SevenNet-l3i5 (machine-learned potential) gives NaLiTa₂O₆ (No. 146) an enthalpy of formation of -2.66 eV per atom. GGA-PBE predicts that Nb₂W₃ (No. 69) has an enthalpy of formation of -0.05 eV per atom.